## SrTa2O2Cl8 (space group P4/nnc, no. 126)
HSE results
theoretical bandgap: 4.09 eV

## CsS2O3 (space group C2, no. 5)
HSE results
theoretical smallest valence-to-conduction band separation at the same k-point: 5.26 eV

## Na2ZnPCl (space group P63/mmc, no. 194)
r²SCAN results
theoretical bandgap: 1.91 eV

## Li2LaAg (space group Cmcm)
r²SCAN results
mean atomic volume: 23.9 Å3/atom

## KCu4As2 (space group R-3m, no. 166)
r²SCAN results
density ρ: 5.90 g/cc
ΔE vs. competing phases: -16 meV per atom
cohesive energy of the solid: 3.39 eV/atom
density of states at the Fermi level: 0.28 per eV per atom

## Na3CaW4O7N5 (space group P1, no. 1)
r²SCAN+rVV10 results
remark: without LO-TO splitting
highest-frequency Γ mode without LO–TO splitting: 1077 cm^-1

## UTc2Si (space group Fm-3m, no. 225)
r²SCAN results
max. atomic moment: 1.33 Bohr magnetons
magnetisation μ0M: 0.00 T
absolute DOS spin polarization at EF: 0.0 %
ferromagnetic stabilization energy relative to the lowest competing magnetic order: -58.1 meV per magnetic atom

## KS2Cl7 (space group P-1, no. 2)
r²SCAN results
formation energy per atom: -0.62 eV/atom

## K2BrCl (space group R-3m, no. 166)
HSE results
theoretical bandgap: 5.87 eV

## AsTeI (space group Pnma, no. 62)
r²SCAN+rVV10 results
mean atomic volume: 31.8 Å3/atom

## Hf2MoTc (space group Fm-3m, no. 225)
r²SCAN results
mean atomic volume: 17.6 Å3/atom

## K2NbO3(OH) (space group Cm, no. 8)
HSE results
theoretical bandgap: 3.39 eV

## Y3CI4 (space group C2/m)
r²SCAN+rVV10 results
plasma frequency anisotropy ωp,max/ωp,mid: 6.4

## Ca2Pd2Al (space group C2/c, no. 15)
r²SCAN results
width of the photon-energy interval showing hyperbolic behaviour: 0.00 eV
metric chroma (C*): 10
CIE 1976 lightness (L*): 85
a* (CIE 1976 L*a*b*): -3
b* value: 10
smallest principal plasma frequency ħω_p: 2.25 eV

## SbS2 (space group C2/m, no. 12)
r²SCAN+rVV10 results
formation energy per atom: -0.24 eV/atom

## ZrSnO3 (space group R3m, no. 160)
r²SCAN results
magnetization M: 0.00 μB/atom